DFT results

| compound | functional | remark | calculated Tauc bandgap Eg [eV] | n (λ = 633 nm) |
|---|---|---|---|---|
| amorphous Zr81Y19 oxide | r²SCAN with HSE06's shift | a learned potential made the glass | 5.16 | 2.147 |
| amorphous Si24.8Zn12.8O62.4 | r²SCAN with HSE06's shift | a learned potential made the glass | 4.55 | 1.570 |
| melt-quenched amorphous Hf₀.₇₅Si₀.₂₅OxNy (N/(N+O) = 0.5) | r²SCAN with HSE06's shift | a learned potential made the glass | 3.55 | 2.305 |
| amorphous Hf21.3Mg11.4La5.3O62 | r²SCAN with HSE06's shift | a learned potential made the glass | 5.49 | 1.992 |